Computed values

formula & space group & theory & remark & highest-frequency Γ mode without LO–TO splitting [cm^-1] \\
\hline
Hf$_3$In$_2$Al & No. 123 & DFT-HSE06 & without LO-TO splitting & 293 \\
Mg2AlIn3O8 & R-3m & DFT-PBEsol & without LO-TO splitting & 620 \\